Simulation summary

Crystal & System & Functional & Remark & Formation energy of the most favorable site in the +2 charge state [eV] & Formation energy of the most favorable site in the 0 charge state [eV] \\
\hline
oxygen vacancy in amorphous InGaZnO₄ (cooling rate 270 K/ps) & EF at CBM, ½O₂ as reference state, 168-atom structure no. 6 & DD-PBE0 & a learned potential made the glass; not checked against measurements & 2.79 & 2.36 \\